Relaxed structures from a DFT study of an O vacancy near the interface of amorphous HfO2 on amorphous SiO2 (model 2)

They can include metastable forms and reference structures, such as a clean host or a free molecule. Learned potentials proposed many of the starting structures, and made any amorphous part.

A reaction's end (FHHf40O149Si35), relaxed in r2SCAN:
226
Lattice="11 0 0 0 11 0 0 0 24.807" pbc="T T T"
Hf 7.719 1.787 0.308
O 4.971 9.378 0.432
O 2.437 9.893 0.446
O 7.259 8.032 0.488
Hf 1.409 0.732 0.663
O 0.716 7.706 0.708
O 8.719 3.346 1.044
Hf 6.634 4.514 1.092
O 5.315 6.168 1.138
Hf 8.616 9.287 1.284
O 4.516 3.851 1.409
Hf 10.528 4.216 1.465
Hf 4.518 1.874 1.607
O 0.293 2.22 1.617
Hf 3.351 5.557 1.607
O 8.22 0.24 1.715
Hf 5.409 8.031 1.829
O 3.375 7.759 1.946
O 6.513 2.321 1.983
O 1.546 4.503 2.137
Hf 1.559 8.709 2.157
O 0.654 10.664 2.223
O 9.874 8.538 2.514
O 2.748 1.256 2.572
O 7.375 5.294 2.67
O 6.833 9.227 2.834
O 5.119 0.331 2.883
O 10.237 5.493 2.99
Hf 7.069 0.364 3.366
Hf 0.668 1.398 3.519
O 1.15 7.248 3.568
O 3.258 5.661 3.651
O 5.411 7.211 3.903
Hf 1.258 5.168 4.011
Hf 10.112 7.31 4.029
O 2.297 9.64 4.145
Hf 3.618 0.199 4.291
O 0.018 3.206 4.355
Hf 7.185 5.534 4.562
O 7.554 1.787 4.686
O 10.201 0.768 4.754
O 8.248 7.304 4.833
O 7.896 10.147 4.91
O 1.983 1.323 5.031
O 5.508 4.43 5
Hf 6.465 8.61 5.001
O 4.462 1.893 5.064
O 4.987 10.011 5.225
O 10.73 8.891 5.26
O 8.126 4.078 5.407
Hf 4.248 6.01 5.398
O 10.982 5.98 5.489
Hf 9.45 2.596 5.647
O 2.431 4.533 5.634
Hf 6.183 2.678 5.96
Hf 1.668 8.968 5.952
O 6.252 6.675 6.13
Hf 9.486 10.367 6.12
Hf 2.908 2.73 6.215
O 3.061 7.499 6.188
O 2.832 10.411 6.839
O 6.061 0.911 7.042
O 6.352 8.936 7.03
O 8.932 1.087 7.091
O 10.03 3.799 7.211
O 4.54 3.138 7.257
Hf 0.085 5.56 7.39
O 8.928 8.951 7.53
O 0.339 10.123 7.463
Hf 4.88 10.264 7.517
O 4.388 5.693 7.622
O 7.166 3.262 7.747
Hf 7.486 7.363 7.732
O 1.009 7.542 7.728
O 1.841 2.164 7.776
O 9.409 6.481 8.039
O 1.85 5.026 8.235
Hf 2.989 6.864 8.32
Hf 1.729 0.19 8.649
Hf 7.32 1.242 8.713
Hf 10.497 8.569 8.739
Hf 5.341 4.159 8.802
O 7.024 5.547 8.777
O 3.96 8.638 8.766
Hf 8.736 4.282 8.924
O 3.652 0.533 9.04
O 6.094 10.595 9.12
Hf 1.517 3.402 9.484
O 10.729 4.593 9.489
O 7.167 8.076 9.502
O 5.901 2.364 9.71
O 8.852 2.421 9.657
O 0.547 1.537 9.765
O 3.527 3.478 9.953
O 1.709 9.569 10.021
O 10.25 10.007 10.176
O 8.057 0.139 10.384
O 2.931 6.755 10.372
O 10.752 7.415 10.405
O 5.191 5.344 10.472
Hf 9.863 0.973 10.84
Hf 4.449 1.361 10.779
O 8.661 5.378 10.755
Hf 3.51 8.713 10.821
Hf 6.577 9.604 10.799
Hf 6.845 6.469 10.904
O 1.494 4.487 11.248
O 4.616 10.35 11.226
O 5.341 7.968 11.263
Hf 10.634 5.413 11.405
Hf 3.475 5.022 11.584
O 2.711 1.641 11.749
Hf 0.26 8.97 11.72
O 7.938 8.071 11.805
O 9.973 3.423 11.986
O 5.979 1.278 12.137
O 0.394 0.378 12.22
O 2.155 8.985 12.619
O 8.666 1.363 12.713
O 4.769 3.938 12.734
O 0.348 7.02 12.736
O 6.569 5.886 12.786
Si 1.67 1.164 12.888
O 7.258 10.134 12.88
O 9.82 9.356 13.041
Si 7.136 0.771 13.063
Si 8.972 2.957 13.147
O 7.483 3.528 13.223
O 2.785 6.024 13.197
Si 8.315 8.846 13.151
Si 6.146 4.472 13.383
O 1.215 2.414 13.804
O 0.398 4.895 13.78
Si 1.335 6.253 13.826
O 2.44 0.19 13.94
Si 2.308 9.612 14.146
O 7.945 8.093 14.514
O 6.928 1.052 14.621
O 9.758 3.038 14.564
Si 0.329 3.481 14.593
O 3.629 8.943 14.752
O 5.951 4.568 15.016
O 1.039 9.337 15.139
O 1.337 6.84 15.34
H 4.346 4.84 15.495
O 8.279 5.703 15.68
O 5.888 9.868 15.674
Si 8.474 7.329 15.838
Si 6.092 0.446 15.851
F 3.478 4.891 15.859
O 4.633 1.158 16.009
O 9.999 7.762 16.023
Si 4.596 8.957 16.027
O 0.859 3.796 16.069
Si 0.576 8.077 16.077
Si 7.058 4.747 16.2
O 5.111 7.468 16.32
O 7.475 3.307 16.773
O 7.587 7.745 17.136
O 6.925 0.798 17.194
O 2.835 2.539 17.268
O 3.841 9.519 17.333
O 6.312 5.465 17.443
Si 4.299 1.893 17.453
Si 1.49 3.387 17.489
Si 6.146 7.063 17.497
O 0.899 8.326 17.649
Si 6.635 2.315 17.768
O 0.264 2.594 18.238
O 1.888 4.598 18.51
O 4.095 0.792 18.64
Si 3.62 10.263 18.754
O 5.572 7.489 18.905
Si 0.825 9.125 19.078
O 2.069 10.142 19.131
O 7.287 2.367 19.232
O 10.528 10.087 19.234
O 9.585 4.339 19.492
Si 10.591 3.048 19.642
O 4.47 9.599 19.946
Si 2.033 4.447 20.129
O 8.126 10.929 20.102
Si 8.101 1.522 20.337
O 9.686 1.9 20.304
Si 5.195 8.215 20.28
O 0.843 8.138 20.369
Si 9.444 10.037 20.436
O 7.835 6.232 20.479
O 9.029 8.493 20.486
O 0.84 3.44 20.614
O 3.484 3.868 20.554
Si 9.06 5.202 20.768
O 1.857 5.856 20.853
O 6.535 8.516 21.107
O 10.288 6.108 21.235
O 4.283 7.226 21.159
Si 7.897 7.672 21.244
Si 0.7 6.858 21.355
O 5.948 4.122 21.593
O 7.379 1.912 21.726
Si 4.374 3.939 21.904
O 10.015 10.434 21.893
O 8.556 4.223 21.959
Si 7.205 3.413 22.333
O 4.231 2.452 22.597
Si 4.311 6.848 22.735
O 3.938 5.243 22.785
O 8.24 7.516 22.823
O 0.871 7.153 22.929
O 3.898 10.729 23.197
O 5.795 6.966 23.331
O 3.481 8.064 23.468
Si 9.976 10.849 23.451
Si 4.248 1.244 23.655
O 0.407 0.483 23.845
O 8.85 0.962 23.777
O 6.894 3.258 23.918
Si 7.254 7.005 24.002
Si 3.696 9.468 24.27
Si 0.934 6.522 24.437
O 9.613 9.625 24.463
O 7.667 5.606 24.609
O 5.539 1.202 24.677
O 10.852 5.324 24.706
O 2.39 5.886 24.748
O 3.128 1.666 24.8

A reaction's end (FHHf40O149Si35), relaxed in r2SCAN:
226
Lattice="11 0 0 0 11 0 0 0 24.807" pbc="T T T"
O 3.114 1.715 0.016
Hf 7.737 1.736 0.274
O 4.956 9.416 0.441
O 7.243 8.027 0.472
O 2.42 9.927 0.461
O 0.81 7.655 0.612
Hf 1.409 0.759 0.712
O 8.747 3.307 0.976
Hf 6.646 4.485 1.075
O 5.337 6.164 1.162
Hf 8.61 9.245 1.329
O 4.564 3.834 1.463
Hf 10.546 4.204 1.458
Hf 4.529 1.854 1.621
O 8.251 0.217 1.71
O 0.285 2.228 1.677
Hf 3.39 5.54 1.657
Hf 5.391 8.042 1.822
O 3.366 7.752 1.95
O 6.551 2.255 1.969
Hf 1.513 8.681 2.125
O 1.56 4.491 2.16
O 0.65 10.663 2.249
O 9.956 8.495 2.478
O 2.753 1.252 2.587
O 7.402 5.219 2.662
O 6.833 9.225 2.826
O 5.122 0.322 2.907
O 10.242 5.473 2.985
Hf 7.078 0.384 3.35
Hf 0.648 1.384 3.558
O 1.15 7.234 3.56
O 3.253 5.662 3.691
O 5.41 7.205 3.906
Hf 1.253 5.157 4.025
Hf 10.114 7.294 4.038
O 2.281 9.635 4.152
Hf 3.605 0.19 4.303
O 0.011 3.198 4.403
Hf 7.17 5.528 4.545
O 7.531 1.796 4.695
O 10.17 0.765 4.773
O 8.224 7.305 4.751
O 7.878 10.15 4.91
O 5.492 4.434 5.005
Hf 6.457 8.608 5.006
O 1.97 1.31 5.053
O 4.441 1.894 5.076
O 4.96 9.991 5.242
O 10.706 8.885 5.263
O 8.107 4.088 5.423
Hf 4.244 6.016 5.428
O 10.965 5.978 5.495
Hf 9.425 2.601 5.668
O 2.412 4.537 5.661
Hf 6.156 2.683 5.972
Hf 1.649 8.97 5.95
O 6.266 6.674 6.138
Hf 9.459 10.366 6.136
Hf 2.888 2.732 6.229
O 3.039 7.5 6.203
O 2.805 10.416 6.85
O 6.332 8.932 7.039
O 6.023 0.914 7.051
O 8.896 1.084 7.103
O 9.997 3.801 7.231
O 4.514 3.155 7.271
Hf 0.059 5.559 7.403
O 8.906 8.941 7.54
O 0.306 10.128 7.461
Hf 4.854 10.254 7.519
O 4.374 5.709 7.643
O 0.98 7.54 7.739
O 1.813 2.183 7.788
O 7.126 3.272 7.766
Hf 7.455 7.366 7.774
O 9.374 6.471 8.047
O 1.824 5.032 8.257
Hf 2.957 6.867 8.337
Hf 1.698 0.205 8.641
Hf 7.268 1.246 8.725
Hf 5.311 4.166 8.829
O 6.99 5.552 8.812
O 3.922 8.648 8.767
Hf 10.481 8.582 8.751
Hf 8.701 4.297 8.938
O 3.604 0.552 9.07
O 6.058 10.582 9.121
Hf 1.484 3.411 9.513
O 10.697 4.614 9.492
O 7.14 8.084 9.542
O 5.846 2.358 9.727
O 8.803 2.428 9.653
O 0.509 1.543 9.756
O 3.495 3.493 9.979
O 1.656 9.574 10.011
O 10.202 10.012 10.185
O 8.01 0.147 10.387
O 2.902 6.772 10.391
O 10.728 7.427 10.421
O 5.163 5.348 10.508
Hf 9.822 0.987 10.828
Hf 4.373 1.4 10.81
O 8.634 5.408 10.788
Hf 3.469 8.739 10.817
Hf 6.53 9.628 10.821
Hf 6.802 6.489 10.962
O 4.562 10.378 11.232
O 1.462 4.523 11.26
O 5.295 7.993 11.271
Hf 10.606 5.454 11.395
Hf 3.44 5.044 11.622
Hf 0.224 9.002 11.736
O 2.623 1.731 11.785
O 9.989 3.381 11.902
O 7.884 8.108 11.856
O 0.344 0.392 12.211
O 5.891 1.291 12.165
O 2.134 9.017 12.613
O 8.603 1.374 12.673
O 4.703 3.974 12.795
O 6.47 5.95 12.85
O 0.302 7.055 12.763
Si 1.578 1.216 12.909
O 7.402 3.574 12.854
O 7.202 10.181 12.918
Si 8.875 2.995 12.987
Si 7.074 0.818 13.073
O 9.786 9.402 13.052
Si 8.276 8.907 13.184
O 2.719 6.016 13.253
Si 6.126 4.478 13.377
O 0.313 4.912 13.792
O 2.381 0.242 13.93
O 1.034 2.408 13.868
Si 1.262 6.264 13.85
Si 2.342 9.659 14.125
O 9.53 3.142 14.459
O 6.89 1.192 14.622
Si 0.11 3.502 14.587
O 7.927 8.203 14.575
O 3.735 9.071 14.655
O 6.214 4.363 14.992
O 1.13 9.332 15.167
O 1.28 6.815 15.381
O 8.373 5.822 15.671
Si 5.982 0.664 15.839
O 4.454 1.223 15.796
O 5.912 10.056 15.778
Si 8.499 7.439 15.88
Si 4.644 9.069 15.978
O 0.449 3.765 16.136
O 10.01 7.927 16.074
Si 0.606 8.109 16.113
Si 7.218 4.775 16.179
O 5.159 7.576 16.248
O 2.132 1.971 16.854
O 7.845 3.469 16.887
Si 3.708 1.824 17.095
O 6.628 1.153 17.215
O 7.593 7.808 17.18
O 3.771 9.571 17.242
F 4.308 3.26 17.332
O 6.342 5.51 17.328
Si 1.113 3.085 17.435
Si 6.144 7.092 17.442
O 0.969 8.332 17.68
Si 7.146 2.49 17.975
O 3.943 0.909 18.414
O 0.009 2.378 18.384
O 1.911 4.17 18.359
H 6.102 3.158 18.741
Si 3.658 10.334 18.665
O 5.484 7.44 18.846
O 8.225 1.939 19.015
Si 0.918 9.097 19.126
O 2.177 10.093 19.218
O 10.627 10.06 19.337
O 9.652 4.187 19.696
O 4.702 9.762 19.75
Si 10.627 2.884 19.879
Si 2.112 4.284 19.975
Si 5.23 8.298 20.178
O 0.917 8.091 20.395
Si 8.366 1.394 20.513
O 3.59 3.851 20.46
O 1.843 5.768 20.5
O 7.901 6.143 20.493
O 9.139 8.363 20.487
O 8.283 10.797 20.473
O 1.004 3.292 20.634
Si 9.613 9.884 20.59
O 9.91 1.808 20.845
Si 9.123 5.145 20.884
O 6.603 8.467 20.978
O 4.215 7.483 21.127
Si 7.936 7.607 21.208
O 10.355 6.059 21.308
Si 0.809 6.736 21.274
O 7.294 2.017 21.537
O 5.957 4.23 21.657
Si 4.372 4.013 21.867
O 10.257 10.172 22.038
O 8.579 4.231 22.103
Si 7.193 3.437 22.333
O 4.21 2.55 22.626
O 3.859 5.372 22.615
Si 4.269 6.967 22.669
O 1.123 6.934 22.839
O 8.214 7.511 22.806
O 3.861 10.792 23.202
O 5.751 7.021 23.287
O 3.452 8.124 23.489
Si 9.993 10.784 23.508
O 8.739 0.809 23.663
Si 4.219 1.312 23.659
O 0.329 0.578 23.941
O 6.889 3.191 23.903
Si 7.207 7.016 23.974
Si 3.68 9.525 24.28
Si 1.051 6.426 24.393
O 7.597 5.595 24.555
O 9.663 9.593 24.562
O 5.514 1.213 24.672
O 10.928 5.269 24.679
O 2.488 5.788 24.767

A reaction's end (FHHf40O149Si35), relaxed in r2SCAN:
226
Lattice="11 0 0 0 11 0 0 0 24.807" pbc="T T T"
O 3.131 1.63 0.026
Hf 7.706 1.777 0.315
O 4.955 9.349 0.431
O 2.422 9.872 0.446
O 7.253 8.015 0.492
Hf 1.397 0.715 0.668
O 0.7 7.69 0.713
O 8.696 3.345 1.055
Hf 6.62 4.505 1.091
O 5.297 6.157 1.125
Hf 8.604 9.276 1.288
O 4.507 3.839 1.412
Hf 10.511 4.201 1.476
Hf 4.509 1.863 1.637
O 0.281 2.206 1.62
Hf 3.334 5.545 1.597
O 8.213 0.23 1.719
Hf 5.4 8.013 1.831
O 3.361 7.74 1.944
O 6.506 2.307 2.009
O 1.532 4.492 2.139
Hf 1.548 8.695 2.157
O 0.648 10.652 2.229
O 9.868 8.532 2.517
O 2.735 1.248 2.595
O 7.356 5.308 2.661
O 6.825 9.218 2.833
O 5.106 0.313 2.901
O 10.224 5.485 2.997
Hf 7.06 0.363 3.366
Hf 0.666 1.391 3.523
O 3.252 5.647 3.646
O 1.143 7.238 3.571
O 5.397 7.207 3.905
Hf 1.251 5.161 4.012
Hf 10.105 7.303 4.032
O 2.288 9.629 4.149
Hf 3.605 0.189 4.31
O 0.013 3.201 4.356
Hf 7.179 5.531 4.558
O 7.553 1.781 4.692
O 10.195 0.763 4.757
O 8.241 7.301 4.835
O 7.888 10.143 4.91
O 1.973 1.32 5.046
O 5.503 4.428 4.998
Hf 6.458 8.604 5
O 4.456 1.892 5.064
O 4.979 10.003 5.238
O 10.723 8.884 5.264
O 8.125 4.076 5.396
Hf 4.24 6.006 5.393
O 10.977 5.975 5.492
Hf 9.445 2.594 5.649
O 2.424 4.535 5.638
Hf 6.179 2.676 5.958
Hf 1.661 8.961 5.957
O 6.247 6.67 6.128
Hf 9.478 10.363 6.116
Hf 2.907 2.731 6.217
O 3.056 7.493 6.191
O 2.829 10.41 6.835
O 6.058 0.91 7.04
O 6.35 8.931 7.029
O 8.931 1.083 7.095
O 10.024 3.8 7.213
O 4.539 3.141 7.257
Hf 0.085 5.558 7.392
O 8.92 8.952 7.53
O 0.338 10.117 7.462
Hf 4.879 10.26 7.513
O 4.389 5.694 7.625
O 7.169 3.261 7.742
Hf 7.482 7.36 7.731
O 1.008 7.541 7.731
O 1.843 2.169 7.78
O 9.413 6.487 8.042
O 1.852 5.027 8.24
Hf 2.99 6.861 8.325
Hf 1.727 0.192 8.644
Hf 7.321 1.241 8.707
Hf 10.491 8.565 8.732
Hf 5.345 4.162 8.8
O 7.028 5.544 8.777
O 3.96 8.638 8.764
Hf 8.737 4.281 8.925
O 3.649 0.536 9.037
O 6.095 10.595 9.115
Hf 1.522 3.405 9.491
O 10.731 4.594 9.489
O 7.156 8.074 9.498
O 5.899 2.364 9.7
O 8.85 2.423 9.66
O 0.549 1.541 9.761
O 3.534 3.483 9.955
O 1.717 9.579 10.026
O 10.258 10.012 10.166
O 8.062 0.138 10.377
O 2.937 6.757 10.38
O 10.759 7.42 10.403
O 5.197 5.347 10.473
Hf 9.867 0.976 10.834
Hf 4.446 1.37 10.771
O 8.666 5.386 10.759
Hf 3.518 8.716 10.818
Hf 6.578 9.61 10.793
Hf 6.848 6.472 10.913
O 4.615 10.358 11.222
O 1.5 4.497 11.25
O 5.346 7.976 11.269
Hf 10.64 5.423 11.399
Hf 3.489 5.017 11.591
Hf 0.276 8.98 11.705
O 2.711 1.673 11.752
O 7.951 8.087 11.789
O 9.994 3.43 11.981
O 5.986 1.282 12.112
O 0.399 0.401 12.219
O 2.167 8.997 12.614
O 8.676 1.374 12.701
O 4.778 3.944 12.744
O 0.364 7.039 12.734
O 6.559 5.904 12.795
Si 1.67 1.191 12.889
O 7.268 10.148 12.875
Si 7.144 0.788 13.041
O 9.836 9.379 13.024
Si 8.975 2.972 13.13
Si 8.332 8.866 13.13
O 7.489 3.546 13.168
O 2.794 6 13.223
Si 6.151 4.484 13.403
O 1.212 2.432 13.822
O 0.385 4.918 13.784
Si 1.339 6.265 13.821
O 2.447 0.211 13.932
Si 2.326 9.633 14.133
O 7.972 8.099 14.487
O 6.924 1.093 14.593
O 9.746 3.06 14.56
Si 0.317 3.504 14.598
O 3.65 8.963 14.729
O 6.021 4.549 15.028
O 1.074 9.349 15.143
O 1.382 6.843 15.343
O 5.905 9.896 15.644
O 8.335 5.731 15.692
Si 6.093 0.477 15.82
Si 8.524 7.358 15.809
O 4.623 1.16 15.984
O 10.046 7.784 15.986
Si 4.609 9.001 16.007
O 0.858 3.844 16.072
Si 0.619 8.086 16.076
Si 7.111 4.768 16.187
O 5.142 7.518 16.315
O 7.493 3.36 16.857
O 7.651 7.831 17.101
O 6.943 0.818 17.153
O 2.866 2.652 17.181
O 3.848 9.557 17.313
Si 4.295 1.931 17.416
O 6.401 5.571 17.427
Si 1.474 3.399 17.497
Si 6.214 7.18 17.473
O 0.918 8.319 17.653
Si 6.615 2.312 17.761
O 0.249 2.577 18.218
H 5.34 4.942 18.289
O 4.009 0.845 18.603
O 1.835 4.578 18.561
Si 3.616 10.294 18.739
F 4.648 4.527 18.795
O 5.639 7.561 18.891
Si 0.829 9.106 19.09
O 2.081 10.112 19.152
O 10.532 10.072 19.24
O 7.198 2.32 19.252
O 9.502 4.322 19.446
Si 10.519 3.038 19.602
O 4.516 9.659 19.913
O 8.101 10.889 20.095
O 9.627 1.871 20.241
Si 1.957 4.406 20.185
Si 8.05 1.482 20.33
Si 5.22 8.267 20.272
O 0.831 8.111 20.371
Si 9.437 10.024 20.435
O 7.802 6.235 20.48
O 9.04 8.474 20.493
O 0.712 3.447 20.624
O 3.309 3.717 20.718
Si 9.016 5.183 20.743
O 1.838 5.833 20.89
O 4.291 7.271 21.129
O 6.549 8.544 21.124
O 10.263 6.074 21.199
Si 7.895 7.67 21.253
Si 0.667 6.833 21.36
O 5.904 4.08 21.58
O 7.36 1.873 21.734
Si 4.335 3.907 21.939
O 8.512 4.199 21.93
O 9.996 10.44 21.893
Si 7.168 3.381 22.321
O 4.266 2.441 22.679
Si 4.311 6.862 22.703
O 3.944 5.262 22.768
O 8.244 7.503 22.828
O 0.81 7.138 22.934
O 3.899 10.71 23.208
O 5.789 6.992 23.312
O 3.458 8.051 23.451
Si 9.965 10.845 23.455
Si 4.259 1.212 23.696
O 0.403 0.466 23.846
O 8.851 0.966 23.789
O 6.879 3.233 23.914
Si 7.241 6.999 23.997
Si 3.68 9.444 24.27
Si 0.905 6.505 24.44
O 9.595 9.62 24.463
O 7.635 5.588 24.591
O 5.544 1.162 24.723
O 10.822 5.309 24.717
O 2.362 5.866 24.741

A reaction's end (FHHf40O149Si35), relaxed in r2SCAN:
226
Lattice="11 0 0 0 11 0 0 0 24.807" pbc="T T T"
O 3.115 1.716 0.017
Hf 7.739 1.734 0.276
O 4.955 9.415 0.441
O 7.242 8.028 0.471
O 2.42 9.927 0.461
O 0.811 7.655 0.606
Hf 1.411 0.758 0.712
O 8.75 3.305 0.977
Hf 6.647 4.485 1.074
O 5.339 6.163 1.164
Hf 8.61 9.243 1.33
O 4.567 3.833 1.464
Hf 10.548 4.203 1.458
Hf 4.531 1.852 1.621
O 8.253 0.214 1.713
O 0.286 2.227 1.679
Hf 3.391 5.538 1.659
Hf 5.39 8.042 1.822
O 3.366 7.751 1.95
O 6.553 2.251 1.97
Hf 1.511 8.678 2.123
O 1.562 4.488 2.161
O 0.65 10.661 2.249
O 9.958 8.491 2.476
O 2.754 1.25 2.587
O 7.405 5.216 2.661
O 6.832 9.223 2.826
O 5.122 0.32 2.908
O 10.243 5.471 2.985
Hf 7.078 0.382 3.352
Hf 0.647 1.381 3.558
O 1.15 7.232 3.56
O 3.253 5.661 3.693
O 5.41 7.203 3.907
Hf 1.253 5.155 4.026
Hf 10.114 7.291 4.038
O 2.28 9.633 4.152
Hf 3.605 0.188 4.303
O 0.011 3.196 4.405
Hf 7.17 5.526 4.544
O 7.531 1.794 4.696
O 8.224 7.303 4.748
O 10.169 0.763 4.773
O 7.877 10.147 4.911
O 5.492 4.431 5.005
Hf 6.456 8.606 5.008
O 1.97 1.307 5.053
O 4.441 1.892 5.077
O 4.958 9.988 5.242
O 10.705 8.882 5.263
O 8.107 4.086 5.422
Hf 4.245 6.014 5.428
O 10.964 5.976 5.496
Hf 9.424 2.599 5.668
O 2.411 4.535 5.662
Hf 1.649 8.967 5.949
Hf 6.156 2.681 5.972
O 6.267 6.671 6.139
Hf 9.459 10.364 6.136
Hf 2.888 2.729 6.23
O 3.038 7.498 6.204
O 2.803 10.412 6.851
O 6.329 8.929 7.041
O 6.022 0.911 7.052
O 8.895 1.082 7.104
O 9.995 3.8 7.233
O 4.514 3.153 7.271
Hf 0.059 5.556 7.404
O 8.902 8.938 7.54
O 0.304 10.123 7.461
Hf 4.852 10.252 7.519
O 4.374 5.707 7.645
O 0.979 7.537 7.739
O 1.813 2.18 7.789
O 7.126 3.269 7.766
Hf 7.453 7.364 7.776
O 9.375 6.472 8.049
O 1.824 5.029 8.258
Hf 2.956 6.864 8.337
Hf 1.696 0.201 8.641
Hf 7.268 1.243 8.725
Hf 10.478 8.575 8.748
Hf 5.311 4.164 8.829
O 6.99 5.549 8.814
O 3.921 8.645 8.769
Hf 8.7 4.293 8.939
O 3.603 0.55 9.068
O 6.054 10.581 9.123
Hf 1.484 3.407 9.514
O 10.697 4.611 9.493
O 7.138 8.082 9.544
O 5.845 2.355 9.725
O 8.802 2.425 9.656
O 0.507 1.539 9.754
O 3.496 3.492 9.979
O 1.657 9.572 10.012
O 10.202 10.007 10.182
O 8.01 0.141 10.385
O 2.902 6.767 10.392
O 10.729 7.423 10.421
O 5.165 5.343 10.513
Hf 9.823 0.98 10.826
Hf 4.371 1.396 10.806
O 8.634 5.406 10.789
Hf 3.468 8.734 10.819
Hf 6.527 9.626 10.821
Hf 6.802 6.487 10.965
O 4.558 10.375 11.233
O 1.462 4.52 11.261
O 5.294 7.989 11.274
Hf 10.606 5.451 11.395
Hf 3.439 5.04 11.624
Hf 0.224 8.998 11.734
O 2.62 1.732 11.779
O 9.992 3.383 11.903
O 7.883 8.105 11.858
O 0.344 0.388 12.209
O 5.893 1.287 12.157
O 2.131 9.014 12.611
O 8.607 1.371 12.67
O 7.404 3.568 12.846
O 4.704 3.969 12.798
O 0.301 7.051 12.764
Si 1.578 1.214 12.905
O 6.473 5.944 12.855
O 7.202 10.18 12.917
Si 8.879 2.992 12.985
Si 7.077 0.817 13.068
O 9.785 9.4 13.05
Si 8.276 8.907 13.184
O 2.719 6.011 13.255
Si 6.129 4.469 13.373
O 0.314 4.909 13.802
O 2.387 0.242 13.923
O 1.031 2.404 13.865
Si 1.261 6.261 13.853
Si 2.339 9.659 14.122
O 9.528 3.14 14.459
O 6.892 1.196 14.615
Si 0.111 3.496 14.591
O 7.925 8.208 14.577
O 3.731 9.068 14.65
O 6.226 4.341 14.99
O 1.127 9.335 15.164
O 1.281 6.818 15.383
O 8.379 5.825 15.666
Si 5.974 0.677 15.83
O 4.47 1.274 15.815
O 5.896 10.07 15.772
Si 8.501 7.443 15.88
Si 4.635 9.076 15.976
O 0.449 3.75 16.142
O 10.011 7.93 16.073
Si 0.607 8.114 16.114
Si 7.223 4.782 16.171
O 5.161 7.586 16.243
O 2.132 1.945 16.861
O 7.856 3.484 16.898
Si 3.727 1.886 17.133
O 6.666 1.142 17.199
O 7.594 7.806 17.182
O 3.759 9.566 17.239
O 6.33 5.513 17.304
Si 1.121 3.063 17.436
H 4.23 3.226 17.39
Si 6.141 7.096 17.437
O 0.967 8.335 17.681
Si 7.209 2.453 17.946
O 3.959 0.905 18.418
O 0.008 2.378 18.392
O 1.933 4.15 18.353
Si 3.656 10.339 18.66
F 6.056 3.147 18.768
O 5.481 7.427 18.845
O 8.244 1.939 19.024
Si 0.918 9.103 19.126
O 2.175 10.099 19.218
O 10.623 10.063 19.338
O 9.651 4.186 19.7
O 4.697 9.751 19.742
Si 10.631 2.887 19.886
Si 2.118 4.285 19.97
Si 5.224 8.291 20.173
O 0.915 8.098 20.397
Si 8.374 1.397 20.53
O 3.592 3.858 20.464
O 1.839 5.774 20.477
O 7.9 6.143 20.491
O 9.134 8.365 20.485
O 8.285 10.803 20.481
O 1.008 3.3 20.636
Si 9.613 9.884 20.592
O 9.916 1.813 20.858
Si 9.123 5.148 20.886
O 6.598 8.463 20.973
O 4.211 7.478 21.126
Si 7.932 7.607 21.205
O 10.356 6.063 21.304
Si 0.811 6.737 21.267
O 7.296 2.028 21.54
O 5.958 4.245 21.678
Si 4.373 4.017 21.87
O 10.258 10.169 22.04
O 8.582 4.237 22.109
Si 7.195 3.446 22.339
O 4.212 2.553 22.627
O 3.852 5.373 22.618
Si 4.265 6.967 22.669
O 1.131 6.923 22.832
O 8.209 7.513 22.803
O 3.861 10.793 23.203
O 5.746 7.023 23.288
O 3.448 8.127 23.488
Si 9.993 10.782 23.509
O 8.739 0.806 23.662
Si 4.219 1.313 23.658
O 0.328 0.577 23.942
O 6.893 3.191 23.909
Si 7.203 7.017 23.972
Si 3.679 9.526 24.279
Si 1.054 6.423 24.389
O 7.595 5.597 24.554
O 9.664 9.591 24.564
O 5.515 1.213 24.671
O 10.931 5.267 24.677
O 2.49 5.786 24.769
